First-principles data

AuAlGeSe₄ (space group No. 82)
functional: MACE-MPA-0 (machine-learned potential)
elastic constant C44: 19.92 GPa
Poisson's ratio (Hill average): 0.305
longitudinal speed of sound in a polycrystal: 3.108 km/s
transverse speed of sound in a polycrystal: 1.646 km/s
elastic Debye temperature: 185.7 K

tetragonal LaVO4 (space group I41/amd)
functional: MACE-MPA-0 (machine-learned potential)
elastic constant C44: 35.25 GPa
Poisson's ratio (Hill average): 0.357
longitudinal speed of sound in a polycrystal: 5.815 km/s
transverse speed of sound in a polycrystal: 2.744 km/s
elastic Debye temperature: 367.8 K

CdAl4P4S (space group R3m)
functional: PET-OMat-S (machine-learned potential)
elastic constant C44: 35.82 GPa
Poisson's ratio (Hill average): 0.273
longitudinal speed of sound in a polycrystal: 6.738 km/s
transverse speed of sound in a polycrystal: 3.763 km/s
elastic Debye temperature: 447.1 K

RuCu₅Al₄ (space group No. 156)
functional: SevenNet-l3i5 (machine-learned potential)
elastic constant C44: 36.64 GPa
Poisson's ratio (Hill average): 0.362
longitudinal speed of sound in a polycrystal: 5.338 km/s
transverse speed of sound in a polycrystal: 2.482 km/s
elastic Debye temperature: 348.7 K

NiInSn (space group No. 216)
functional: PBEsol
elastic constant C44: 40.49 GPa
Poisson's ratio (Hill average): 0.299
longitudinal speed of sound in a polycrystal: 4.258 km/s
transverse speed of sound in a polycrystal: 2.281 km/s
elastic Debye temperature: 282.9 K

Ti₃Co₂Cu₃ (space group No. 189)
functional: MACE-MPA-0 (machine-learned potential)
elastic constant C44: 51.49 GPa
Poisson's ratio (Hill average): 0.322
longitudinal speed of sound in a polycrystal: 5.338 km/s
transverse speed of sound in a polycrystal: 2.737 km/s
elastic Debye temperature: 382.6 K

Ag₂PtCu₄Al₃ (space group No. 156)
functional: MACE-MPA-0 (machine-learned potential)
elastic constant C44: 1.64 GPa
Poisson's ratio (Hill average): 0.448

Zr₄PbC₂Se (space group No. 187)
functional: MACE-MPA-0 (machine-learned potential)
elastic constant C44: 60.91 GPa
Poisson's ratio (Hill average): 0.271
longitudinal speed of sound in a polycrystal: 5.263 km/s
transverse speed of sound in a polycrystal: 2.949 km/s
elastic Debye temperature: 375.6 K

FeNiAs (space group P-62m)
functional: MACE-MPA-0 (machine-learned potential)
remark: not the ground state
elastic constant C44: 36.61 GPa
Poisson's ratio (Hill average): 0.352
longitudinal speed of sound in a polycrystal: 4.805 km/s
transverse speed of sound in a polycrystal: 2.297 km/s
elastic Debye temperature: 328.1 K

Mg₃WN₄ (space group No. 121)
functional: MACE-MPA-0 (machine-learned potential)
elastic constant C44: 78.17 GPa
Poisson's ratio (Hill average): 0.300
longitudinal speed of sound in a polycrystal: 6.473 km/s
transverse speed of sound in a polycrystal: 3.462 km/s
elastic Debye temperature: 485.8 K

ScMnGa (space group No. 129)
functional: PBEsol
elastic constant C44: 46.32 GPa
Poisson's ratio (Hill average): 0.329

ZnAl4Sb4S (space group R3m)
functional: SevenNet-0 (machine-learned potential)
elastic constant C44: 15.85 GPa
Poisson's ratio (Hill average): 0.337
longitudinal speed of sound in a polycrystal: 4.195 km/s
transverse speed of sound in a polycrystal: 2.080 km/s
elastic Debye temperature: 227.9 K

SrSnO₃ (space group No. 148)
functional: rigid-ion Morse (force field)
elastic constant C44: 48.23 GPa
Poisson's ratio (Hill average): 0.300
longitudinal speed of sound in a polycrystal: 5.604 km/s
transverse speed of sound in a polycrystal: 2.996 km/s
elastic Debye temperature: 405.3 K

Co₂LiSi (space group No. 225)
functional: PBEsol
elastic constant C44: 141.0 GPa
Poisson's ratio (Hill average): 0.227
longitudinal speed of sound in a polycrystal: 7.467 km/s
transverse speed of sound in a polycrystal: 4.436 km/s
elastic Debye temperature: 681.9 K

Hg₃Zn₃SSe₅ (space group No. 156), lattice parameters set to Hg₃Cd₃SSe₅ values
functional: PET-MAD-S 1.6 (machine-learned potential)
elastic constant C44: 18.14 GPa
Poisson's ratio (Hill average): 0.235
longitudinal speed of sound in a polycrystal: 3.115 km/s
transverse speed of sound in a polycrystal: 1.833 km/s
elastic Debye temperature: 197.6 K

ordered MnSe₀.₇₅S₀.₂₅ (space group No. 215)
functional: PBEsol
remark: not the ground state
elastic constant C44: 18.81 GPa
largest spin moment on one atom: 4.245 μB
Poisson's ratio (Hill average): 0.339
longitudinal speed of sound in a polycrystal: 3.553 km/s
transverse speed of sound in a polycrystal: 1.755 km/s
elastic Debye temperature: 204.9 K

CsLuO2 (space group R-3m)
functional: MACE-MPA-0 (machine-learned potential)
elastic constant C44: 32.49 GPa
Poisson's ratio (Hill average): 0.260
longitudinal speed of sound in a polycrystal: 4.450 km/s
transverse speed of sound in a polycrystal: 2.535 km/s
elastic Debye temperature: 321.0 K

Zr₂WTi₂C₅ (space group No. 166), R3̄m configuration, 25% heteroatomic pairs
functional: PET-MAD-S 1.6 (machine-learned potential)
elastic constant C44: 184.0 GPa
highest zone-centre vibration of the computed cell: 707.9 cm⁻¹
energy relative to the R-3m order with 0% unlike pairs: 4.681 meV/atom
Poisson's ratio (Hill average): 0.220
longitudinal speed of sound in a polycrystal: 7.771 km/s
transverse speed of sound in a polycrystal: 4.658 km/s

VNi7 (space group Fm-3m)
functional: PBEsol
elastic constant C44: 149.7 GPa
largest spin moment on one atom: 0.483 μB
Poisson's ratio (Hill average): 0.308
longitudinal speed of sound in a polycrystal: 6.409 km/s
transverse speed of sound in a polycrystal: 3.377 km/s
elastic Debye temperature: 512.3 K

Mg₃Hg₃Se₅Te (space group No. 156), lattice parameters set to Cd₃Hg₃Se₅Te values
functional: r2SCAN
elastic constant C44: 13.72 GPa
Poisson's ratio (Hill average): 0.323
longitudinal speed of sound in a polycrystal: 3.293 km/s
transverse speed of sound in a polycrystal: 1.684 km/s
elastic Debye temperature: 180.2 K

Rb₂SrCdAs₂ (space group No. 115)
functional: PET-OMAD-S (machine-learned potential)
elastic constant C44: 8.61 GPa
Poisson's ratio (Hill average): 0.279
longitudinal speed of sound in a polycrystal: 2.968 km/s
transverse speed of sound in a polycrystal: 1.644 km/s
elastic Debye temperature: 171.0 K

ZrIr2Au (space group P4/mmm)
functional: PET-OMAD-S (machine-learned potential)
elastic constant C44: 139.4 GPa
Poisson's ratio (Hill average): 0.276
longitudinal speed of sound in a polycrystal: 4.809 km/s
transverse speed of sound in a polycrystal: 2.675 km/s
elastic Debye temperature: 353.3 K

CoPt₂Cu₂ (space group No. 164)
functional: MACE-MPA-0 (machine-learned potential)
elastic constant C44: 61.87 GPa
Poisson's ratio (Hill average): 0.327
longitudinal speed of sound in a polycrystal: 4.602 km/s
transverse speed of sound in a polycrystal: 2.334 km/s
elastic Debye temperature: 325.8 K

HfAl₄C₅ (space group No. 166)
functional: SevenNet-l3i5 (machine-learned potential)
elastic constant C44: 76.74 GPa
Poisson's ratio (Hill average): 0.314
longitudinal speed of sound in a polycrystal: 7.154 km/s
transverse speed of sound in a polycrystal: 3.728 km/s
elastic Debye temperature: 570.9 K